## CaMg11Pd [#2], neutral palladium-on-magnesium antisite (next to 2 Ca, 9 Mg and 1 Pd), 26-atom cell, from the pure elements
PBEsol results
energy of formation: -1.26 eV

## PbCd2Hg2Se5 [#1], neutral mercury-on-selenium antisite (next to 3 Cd and 1 Hg), 30-atom cell, from the pure elements
PBEsol results
energy of formation: 2.06 eV

## ordered BaSe1.5S0.5 [#1], neutral barium vacancy (site 2 of 2), 36-atom cell, from the pure elements
WC results
remark: doubtful: it includes the strain energy of another functional's geometry
energy of formation: 6.25 eV

## ordered Zr2.5Ti2.5Ge3 [#38], neutral germanium-on-titanium antisite (8-fold site), 32-atom cell, from the pure elements
r2SCAN+SOC results
remark: doubtful: it includes the strain energy of another functional's geometry
energy of formation: 2.28 eV

## RuPd7 [Fm-3m], neutral Pd vacancy (next to 12 Pd), 32-atom cell, Ru-rich
MACE-MPA-0 (machine-learned potential) results
energy of formation: 1.17 eV

## Fe8Pt3Ni [Pmmm], neutral Ni vacancy, 48-atom cell, from the pure elements
r2SCAN+rVV10 results
remark: doubtful: it includes the strain energy of another functional's geometry
energy of formation: 1.82 eV

## ScHf3N4 [#221], neutral nitrogen vacancy (next to 6 Hf), 32-atom cell, from the pure elements
PBEsol results
energy of formation: 3.70 eV

## Ag3AsSe4 [#215], neutral silver-on-arsenic antisite, 32-atom cell, from the pure elements
r2SCAN results
energy of formation: 1.08 eV

## RhPtGe [#216], neutral platinum vacancy, 24-atom cell, from the pure elements
PET-OMat-S (machine-learned potential) results
energy of formation: 1.58 eV

## Ta5CN4 [#187], neutral carbon vacancy, 40-atom cell, from the pure elements
SevenNet-0 (machine-learned potential) results
energy of formation: 1.65 eV

## Rb2MgMnF6 [#123], neutral rubidium self-interstitial, 30-atom cell, from the pure elements
PBEsol results
remark: not the ground state
energy of formation: 5.06 eV

## ordered PbS0.25Se0.25Te0.5 [#10], neutral lead vacancy (next to 1 S, 2 Se and 3 Te), 32-atom cell, from the pure elements
r2SCAN results
energy of formation: 2.49 eV

## Sr2Rh4InAs3 [#115], neutral rhodium vacancy (site 2 of 3), 30-atom cell, from the pure elements
PBEsol results
energy of formation: 1.35 eV

## Ti4Cr2C3N3 [#156], neutral titanium-on-chromium antisite (next to 3 C and 3 N), 48-atom cell, from the pure elements
MACE-MPA-0 (machine-learned potential) results
energy of formation: -2.14 eV

## BaVSnF6 [P1], neutral F vacancy (site 6 of 6), 27-atom cell, from the pure elements
PBEsol results
energy of formation: 4.39 eV

## Pt3S4Te2 [#12], neutral tellurium vacancy, 27-atom cell, from the pure elements
HSE06+D3(BJ) results
remark: doubtful: it includes the strain energy of another functional's geometry
energy of formation: 2.70 eV

## In6Al2N5P3 [#8], neutral phosphorus vacancy (site 2 of 3), 32-atom cell, from the pure elements
r2SCAN results
energy of formation: 1.42 eV

## AgAuS [P21/m], neutral Au vacancy, 36-atom cell, from the pure elements
HSE06+D3(BJ) results
remark: doubtful: it includes the strain energy of another functional's geometry
energy of formation: 1.46 eV

## WAs2 (tungsten diarsenide) [#12], neutral arsenic-on-tungsten antisite, 36-atom cell, As-rich
HSE06 results
remark: doubtful: it includes the strain energy of another functional's geometry
energy of formation: 2.00 eV

## Co5Ni3Cu2 [#6], neutral nickel vacancy (next to 4 Co, 2 Cu and 6 Ni), 40-atom cell, from the pure elements
r2SCAN results
energy of formation: 1.57 eV

## Ru3Co3Ge2Si4 [#38], neutral cobalt-on-germanium antisite, 36-atom cell, from the pure elements
PET-OMat-S (machine-learned potential) results
energy of formation: -0.44 eV

## Cu6MnWSe8 [#115], neutral selenium-on-copper antisite (site 2 of 3), 32-atom cell, from the pure elements
vdW-DF2 results
remark: doubtful: it includes the strain energy of another functional's geometry
energy of formation: 1.96 eV

## NaYO2 [C2/c], neutral Li interstitial, 32-atom cell, from the pure elements
MACE-MPA-0+D3(BJ) (machine-learned potential) results
energy of formation: 0.32 eV

## V7Ir [#139], neutral iridium-on-vanadium antisite (site 1 of 3), 32-atom cell, V-rich
r2SCAN+rVV10+SOC results
remark: doubtful: it includes the strain energy of another functional's geometry
energy of formation: 1.24 eV